Simulation summary

crystal & symmetry & system & method & remark & result \\
\hline
the gas-phase dissociative ionization e⁻ + BH(OH) → B(OH) + H⁺ + 2 e⁻ & - & - & CCSD(T)//ωB97X-D3(BJ) & not checked against measurements & thermodynamic threshold energy at 0 K 15.86 eV \\
methylated amorphous SiO$_{2}$ with 2.8 × 10¹⁴ Si-CH$_{3}$/cm² and 1.4 × 10¹⁴ OH/cm² (SiOCH model) & - & bis(ethylcyclopentadienyl)ruthenium adsorbed on a full inhibitor layer of butyltrihydroxysilane (bound by Si(nBu)(OH)3 → SiC4H11O3* + H*; 2.8 per nm²), 1.45 nm² cell & transition-state theory on ωB97M-V//r²SCAN+rVV10 & not checked against measurements; one patch of a glass that a learned potential made; the slab may have a lower form; with estimated vibrations & Arrhenius E$_{a}$ for molecular desorption at 250 °C 0.79 eV; log10 of the molecular desorption rate constant in s⁻¹ at 150 °C 8.8; log10 of the molecular desorption rate constant in s⁻¹ at 250 °C 10.6; log10 of the molecular desorption rate constant in s⁻¹ at 350 °C 11.8 \\
gas-phase dissociative ionization e⁻ + TaCl3(NEtMe) → TaCl3 + NEtMe⁺ (rearranged) + 2 e⁻ & - & - & ωB97M-V//ωB97X-D3(BJ) & not checked against measurements; a ground state's spin is unsure; spin-contaminated & thermodynamic threshold energy at 0 K 8.92 eV \\
aqueous cleavage of the Ge-Ge bond of Ge(GeH3)(OH)2-GeH3 (a cluster model of germanium) by acid hydrolysis with H3O⁺ & - & 3 further explicit waters, etchant at 1 mol/L, direct path with no adduct & ωB97M-V/C-PCM//B3LYP-D4 & this method missed its lab check; probably too high, as the hydronium must stay beside the bond & ΔG of the reactant complex vs. separated reactants (25 °C) 18.8 kJ mol⁻¹; Gibbs energy of the transition state relative to the separated reactants (Ge-O forms, Ge-Ge breaks and H transfer, 25 °C) 186.9 kJ/mol; G(product complex) − G(separated reactants) at 25 °C 32.3 kJ mol⁻¹ \\
single Pd adatom on Si(111), with one CH3 on each top Si atom & - & unreacted with the surface & rev-vdW-DF2 & the same calculation in r2SCAN+rVV10 missed its lab check; may include a change of the surface itself; an atom lies within the surface; a lower structure may have been missed & adatom adsorption energy vs. free atom, sign chosen so that positive means bound 3.05 eV \\
a-Si$_{3}$N$_{4}$ surface at coverages of 4.3 nm⁻² for NH$_{2}$ and 4.3 nm⁻² for NH & - & etch step (*N)SiF3 + HF(g) → *NH + SiF4(g) (HF breaking the last Si-N back bond; once the site has reacted with 2 HF; the site also has a dative bond to *NH2), at the Si that starts bonded to F at 1.61, F at 1.61, F at 1.63, N at 1.73 and N at 2.15 Å, whose 1.73 Å bond breaks, 1.16 nm² cell & HSE06-D3(BJ)//r²SCAN+rVV10 & one patch of a glass that a learned potential made; one site of one small amorphous model; the saddle covers only part of the step; the surface is metastable, as it has a lower form & computed thin-slab energy gap at the reaction saddle point, taking surface states into account 4.77 eV \\
gas-phase dissociative ionization e⁻ + Zn(OH)(dmap) → Zn(dmap) + OH⁺ + 2 e⁻ & - & dmap: 1-dimethylamino-2-propoxo & PBE0-D3(BJ)//ωB97X-D3(BJ) & not checked against measurements & thermodynamic threshold energy at 0 K 17.13 eV \\
monoclinic hafnium oxide & - & C at an interstitial site (C$_\text{i}$), charge +4, C1 symmetry, local vibrational mode: the highest of 4 & HSE06 at r²SCAN's lattice & its lab check passed, but had no case like this; the structure may be metastable in r2SCAN & ν$_{harm}$ 1158 cm⁻¹ \\
(0001)-oriented SiC (4H polytype) with one OH bonded to each uppermost silicon atom & - & band of the Si-O stretch of OH bonded to Si (mixed with the motion of the slab's own bonds; the higher in wavenumber of 2 such; one mode per cell), 1.0 nm² cell & GGA-PBEsol & not checked against measurements; an idealized termination & I$_{IR}$ per cell (E ⊥ surface) 330 km/mol \\
amorphous In-Ga-Zn oxide (In:Ga:Zn = 1:3:6) & - & O atom (bonded to 1 Ga and 3 Zn; 3.88 Å from the defect) at interstitial H (charge -1; as a hydroxyl; nearest metals Zn at 2.3 Å, Zn at 2.4 Å, Ga at 2.4 Å, Zn at 2.7 Å and Zn at 2.9 Å) & LAK on r²SCAN geometries & such values missed their lab check; a learned potential made the glass; metals trap two of the electrons, and in HSE06 such forms are almost never as stable as charge +1; the sign means little, as η is near 1 & ¹⁷O quadrupolar coupling constant C_Q -2.51 MHz \\
reaction W(OH)F$_{4}$* + H* → WF$_{4}$* + H$_{2}$O* on Si-terminated tetragonal WSi$_{2}$(112) & - & - & RPBE//rev-vdW-DF2 & only an estimate, as no saddle converged & E$_{TS}$ − E$_{IS}$, with the reactants adsorbed separately as the initial state 1.92 eV \\
the gas-phase reaction CH3NC(CH3)NCO → CH3NC(CH3)N + CO & - & - & ωB97M-V//PBE0-D3(BJ) in PySCF & not checked against measurements; unsure, as CCSD(T) disagrees; a species has a lower, rearranged form & ΔH$_{rxn}$ at 298 K 305.1 kJ mol⁻¹ \\
single Mo adatom on Mo(110) with 25% of the surface-layer atoms replaced by Ge & - & - & RPBE & not checked against measurements; the added element's arrangement is assumed & minimum activation energy for surface diffusion by hopping 0.849 eV; surface exchange barrier 0.530 eV \\
bulk solid CuCl$_{2}$ & C2/m & etch reaction CuCl2(s) + CO(g) → CuCl2(CO)(g) & r²SCAN+rVV10 & - & overall energy of reaction per atom etched 1.21 eV \\
ZrO$_{2}$(-111) (monoclinic, fluorinated, F coverage 18.0 nm⁻²) & - & surface Zr atom (bonded to 3 F and 4 O; 2.7 Å below the surface's top heavy atom; one of 3 alike) & PBEsol ΔSCF on r²SCAN+rVV10 geometries & its lab check passed, but had no case like this; the surface is metastable, as it has a lower form; less sure for a transition metal in a compound & Zr 3d5/2 relative binding energy (substrate line set to zero) 0.71 eV \\
CN* on Ni/Si-terminated NiSi(111) & - & 1.16 nm² cell & rev-vdW-DF2 & the surface itself rearranges; at best metastable in rev-vdW-DF2 & work function Φ at 13.8 nm⁻² 8.49 eV; average QTAIM (Bader) charge per adsorbate at 13.8 nm⁻² -1.06 e \\